| compound | space group | case | method | remark | result |
|---|---|---|---|---|---|
| perovskite CaTiO3 supercell of 8 formula units with 1 Ca replaced by La and another 1 by Li | - | lowest arrangement found, stress-free, space group Pm, pseudocubic axes a ≤ b ≤ c | DFT (LDA) | not checked against measurements; the perovskite cell's tilts and polarity may come from its cation order; the cell is polar, so this may be a frozen ferroelectric's response; includes local shifts around the defects | ionic polarization from formal charges 18.0 μC/cm² |
| wurtzite GaN | P63mc | Cd on Ga's site next to Cd on Ga's site, net spin 2 μB at charge 0 and 1 μB at charge -1 | DD-r2SCAN | from an extrapolated curve; such barriers missed their lab check, and real ones can be far lower | classical capture barrier from the configuration-coordinate curves (hole capture at charge -1) 0.13 eV; Marcus capture barrier (hole capture at charge -1) 0.05 eV |
| RP Ba4Ti3O10 | - | (001) film at 0% biaxial strain, space group Fmm2, the ideal Ruddlesden-Popper cell's axes a ≤ b, single domain at 0 K and fixed strain | DFT-PBEsol | the same calculation in r2SCAN+rVV10 missed its lab check; the cell is polar, so this may be a frozen ferroelectric's response | lowest principal static permittivity 39.1; middle principal static permittivity 46.1; highest principal static permittivity 73.8 |
| gas-phase loss of an Cl atom from WCl5(py), giving WCl4(py) | - | py: pyridine | PBE0-D3(BJ)//ωB97X-D3(BJ) | not checked against measurements | bond dissociation energy at 0 K 2.78 eV |
| fluorosilicate glass (SiOF) with 7% F (modelled as Si36F8O68) | - | reaction Si-O + H2S → Si-SH + H-O of one molecule with one Si-O bond, at one 1.59 Å bond picked as typical, with the attacked Si bonded to 1 F and 3 O, and the leaving O to 2 Si at an angle of 153° to the bond | r2SCAN on r2SCAN+rVV10 geometries | barely checked against measurements; the glass is a bond-switching model; probably about 0.2 eV too low, to judge by coupled cluster on molecules; the attacked bond doesn't fully break | transition-state energy (relative to the free gas and the empty glass) 2.36 eV; activation barrier (from the molecule's lowest state beside the bond) 2.35 eV |
| c-BN | - | complex of a C atom occupying a B lattice site and an O atom occupying a N lattice site, charge -1, spin 1/2, about Cs symmetry, nucleus: N with 3 B at 1.48 to 1.49 Å, 2.32 Å from the atom with the most spin | DD-PBE0 on HSE06 geometries | - | isotropic ¹⁴N hyperfine coupling a 31.6 MHz; axial ¹⁴N hyperfine coupling b (A∥ = a + 2b) 4.60 MHz; quadrupole coupling eQVzz/h of ¹⁴N -2.62 MHz; net spin on the atom (in its Voronoi cell) 0.080 electrons |
| α-cristobalite SiO2(101) surface with 4.9 single silanol groups per nm² | - | band of the O-H stretch of hydrogen-bonded OH bonded to Si (one mode per cell) at the reacting site before the step O-HfCl3* + HCOOH → O-HfCl2(O2CH)* + HCl (earlier: HfCl4 binds at O-H and loses Cl as HCl), 1.6 nm² cell | DFT-PBEsol | such values missed their lab check in r2SCAN+rVV10 | harmonic wavenumber 3441 cm-1 |
| hydroxylated anatase TiO2(001), with 4.7 terminal OH per nm² | - | O atom (bonded to C, and to Ti of the surface) of intact adsorbed EtCOOH, coverage 0.78 per nm² | HSE06 ΔSCF on r2SCAN+rVV10 geometries | the real surface's full reconstruction is left out | core-level O 1s binding energy (from the vacuum level of the adsorbate-free surface, calibrated to one measured line) 537.80 eV; core-level O 1s binding-energy shift (relative to the substrate's own line) 2.05 eV |
| ZrHfO4 | Pc | complex of a Sr atom occupying a Hf lattice site and a W atom occupying a Hf lattice site, polar orthorhombic phase, Hf and Zr in alternate (001) planes, charge +1, spin 1/2, about C1 symmetry, nucleus: Hf with 7 O at 2.03 to 2.27 Å, 2.08 Å from the atom with the most spin | r2SCAN on HSE06 geometries | this charge is never the stable one; the isotropic part lacks core polarization | isotropic ¹⁷⁷Hf hyperfine coupling a -22.9 MHz; axial ¹⁷⁷Hf hyperfine coupling b (A∥ = a + 2b) -0.79 MHz |
| amorphous oxide with a metal composition of In:Ga:Zn = 2:1:3 | - | Zn atom (bonded to 5 O; to 4 O without the defect; 1.94 Å from the defect) at an O vacancy (charge +2; the missing O was bonded to 1 In and 3 Zn; nearest metals Zn at 1.9 Å, Zn at 2.1 Å, In at 2.5 Å, Zn at 2.6 Å and Zn at 3.1 Å) | LAK on r2SCAN geometries | such values missed their lab check; a learned potential made the glass | quadrupole coupling C_Q of ⁶⁷Zn 24.5 MHz |
| silicon nitride wet-etch step in which water, aided by NH3, cleaves the Si-N bond of the model cluster Si(NH2)2(OH)-N(SiH3)2 in aqueous solution | - | 3 further explicit waters, etchant at 1 mol/L, associative path | r2SCAN-D4/SMD//B3LYP-D4 | this method missed its lab check; probably overstates the barrier, as another protonated group would leave first; ωB97M-V's Si-N barriers are far below those from measured etch rates | Gibbs energy barrier at 25 °C (largest rise from the reactants or any minimum reached first, even off the path) 77.4 kJ/mol; log10 of the Eyring rate per bond in s⁻¹ (25 °C, 1 mol/L of etchant) -0.8 |
| amorphous oxide with a metal composition of In:Ga:Zn = 1:3:6 | - | Zn atom (bonded to 4 O; 3.47 Å from the defect) (the higher in coupling of 2 such) at an O vacancy holding one H (charge -1; as H on metal; the missing O was bonded to 1 Ga and 3 Zn; nearest metals Zn at 1.5 Å, Ga at 1.7 Å, Zn at 2.0 Å, Zn at 2.3 Å and Ga at 3.5 Å) | DFT-r2SCAN | such values missed their lab check; a learned potential made the glass; metals trap two of the electrons, and in HSE06 such forms are almost never as stable as charge +1 | quadrupole coupling C_Q of ⁶⁷Zn 27.8 MHz; field-gradient asymmetry η 0.65 |